Simulation summary

Calculations on the dissociation of adsorbed CH3OH into adsorbed CH2OH and H on Mo(111) with rev-vdW-DF2 (remark: this method missed its lab check) yield an activation barrier from the adsorbed reactant of 0.81 eV and an energy of the transition state relative to the gas-phase reactant of -0.09 eV.